Simulation summary

Compound	Symmetry	System	Functional	Remark	Result
hafnium zirconate (HfZrO4)	Pc	Al_Hf-Ta_Hf associate, polar orthorhombic phase, Hf and Zr in alternate (001) planes, charge -1, spin 1/2, about C1 symmetry, nucleus: O with 1 Al at 2.05 Å, 2 Zr at 2.15 to 2.31 Å and 1 Ta at 2.26 Å, 2.26 Å from the atom with the most spin	DD-PBE0 on HSE06 geometries	-	isotropic ¹⁷O hyperfine coupling a -0.33 MHz; axial ¹⁷O hyperfine coupling b (A∥ = a + 2b) -4.14 MHz; quadrupole coupling eQVzz/h of ¹⁷O -1.30 MHz; net spin on the atom (in its Voronoi cell) 0.037 electrons
V_N near the Si3N4/Si(111) interface	-	1.2 Å inside amorphous Si3N4 from interface 1, site with 3 bonds to Si, E_F set at E_V of Si, exchange with N2 molecules	r²SCAN	one site in one model; not checked against measurements	formation energy (charge 0) 4.14 eV; formation energy (charge -1) 4.06 eV